Computed values

Calculations on the Mo$_{\mathrm{Fe}}$ defect in Al$_5$FeSc in P4/mmm (1 in 4) with OFR2 yield a DOS near E$_F$ (about ±0.4 eV) of 0.472 states/eV per atom.

With BLYP, we obtain for the Sb$_{\mathrm{Si}}$ defect in Ag$_2$AuSiSe$_4$ in I$\bar{4}$2m (1 in 4) a DOS near E$_F$ (about ±0.4 eV) of 0.470 states/eV per atom.

Calculations on ScCuAlSn in Pmmm with GGA-PBEsol yield a DOS near E$_F$ (about ±0.4 eV) of 0.367 states/eV per atom.

Calculations on the Zr$_{\mathrm{Nb}}$ defect (site 1 of 2) in IrNb in Pmma (1 in 12) with GGA-PBEsol yield a DOS near E$_F$ (about ±0.4 eV) of 0.862 states/eV per atom.

With WC, we obtain for Mn substituting for Co (next to 5 Co and 8 Fe) in Fe6Co4PdNi in P4mm (25% Mn) a DOS near E$_F$ (about ±0.4 eV) of 1.002 states/eV per atom, a DOS spin polarization near E$_F$ of -38.46 %, a total spin moment per cell of 22.78 Bohr magnetons and a largest atomic spin magnetic moment of 2.854 Bohr magnetons.

With GGA-PBEsol, we obtain for the neutral V$_{\mathrm{Sr}}$ defect in Cu$_4$SrAs$_2$ in P4$_2$/mnm (28-atom cell) a DOS near E$_F$ (about ±0.4 eV) of 0.320 states/eV per atom.

Calculations on GaAu$_2$BaGe in Cmme with GGA-PBEsol yield a DOS near E$_F$ (about ±0.4 eV) of 0.495 states/eV per atom.

With r2SCAN+rVV10, we obtain for the Pd$_{\mathrm{Ir}}$ defect in IrCuLaGe$_2$ in I$\bar{4}$m2 (1 in 5) a DOS near E$_F$ (about ±0.4 eV) of 0.567 states/eV per atom.

With GGA-PBEsol, we obtain for the Hf$_{\mathrm{Ta}}$ defect (site 1 of 2) in Nb$_8$Ta$_3$ in C2/m (16.7% Hf) a DOS near E$_F$ (about ±0.4 eV) of 1.393 states/eV per atom.

With GGA-PBEsol, we obtain for a neutral W-on-Ta antisite (site 3 of 3) in Ta5WMo6 in Immm (24-atom cell) a DOS near E$_F$ (about ±0.4 eV) of 0.557 states/eV per atom.

With GGA-PBEsol, we obtain for ordered LiIn$_2$BiSe$_{0.5}$S$_{1.5}$ in C2 (remark: doubtful) a DOS near E$_F$ (about ±0.4 eV) of 0.123 states/eV per atom.

Calculations on SnLaO in P4/nmm with HSE12s yield a DOS near E$_F$ (about ±0.4 eV) of 0.198 states/eV per atom.